{"compound": "Ba2ZnWO6", "space_group": "Fm-3m", "method": "an optimally tuned hybrid (PBE-based, with a spin-orbit correction)", "calculated difference between the minimum direct gap and the fundamental gap with the optimally tuned hybrid functional [eV]": 0.11}
{"compound": "Tl23Ga(P2O7)6", "space_group": "P31m", "system": "gap: HSE06", "method": "the Bethe-Salpeter equation (on r2SCAN's bands)", "lowest singlet exciton binding energy from the Bethe–Salpeter equation [eV]": 0.302, "E(S_1) − E(T_1) [meV]": 132.8}